Compound, Functional, Hirshfeld charge on the W in the product [e], Hirshfeld charge on the Ge in the product [e]
the gas-phase insertion WO2Cl2 + GeH2 → WO2(GeH2Cl)Cl, ωB97X-D3(BJ), 0.68, 0.25